When In4Al3P4As3 (R3m) (at 1.5 GPa) is calculated with PBEsol, the mean electron mass is 0.09 m_e.
When HgZn4S4Te (Cm, #8) is calculated with MS1, the mean electron mass is 0.13 m_e.
When Sn3TiS7Se (R3m, #160) is calculated with PBEsol, the mean electron mass is 0.63 m_e.
When CsNaZnS2 (C2/c) (+3% uniaxial strain along [100], other dimensions held) is calculated with r²SCAN, the mean electron mass is 0.28 m_e.